First-principles data

| formula | functional | reactant La-O distance to the leaving group [angstrom] | summed Wiberg-Mayer bond order to the departing ligand | relaxed force constant of the bond that breaks [N/m] | total Bader charge of the departing ligand in the reactant complex [e] | vertical bond dissociation energy, electronic energy only [kJ mol⁻¹] |
|---|---|---|---|---|---|---|
| gas-phase reaction La(OEt)3 → La(OEt)2 + OEt | PBE0-D3(BJ) | 2.146 | 0.99 | 228 | -0.72 | 446 |
| gas-phase reaction La(OiPr)3 → La(OiPr)2 + OiPr | PBE0-D3(BJ) | 2.142 | 1.01 | 228 | -0.71 | 454 |
| gas-phase reaction La(OH)3 → La(OH)2 + OH | PBE0-D3(BJ) | 2.148 | 1.01 | 235 | -0.74 | 503 |